With PBEsol ΔSCF on r2SCAN+rVV10 geometries, we obtain for a C atom (in C3H9O3Si; bonded to 3 H and Si; one of 2 alike) of the adsorbed product of the step O-SiMe3* + O3 → O-SiMe2(CH2-OOOH)* (earlier: SiMe3(NMe2) binds at O-H and loses NMe2 as HNMe2) on α-cristobalite SiO2(101) with 4.9 single silanols per nm² (coverage 0.61 per nm²) (remark: its lab check passed, but had no case like this; the product may have lower forms) a core-level C 1s binding energy (from the vacuum level of the adsorbate-free surface, calibrated to one measured line) of 289.71 eV.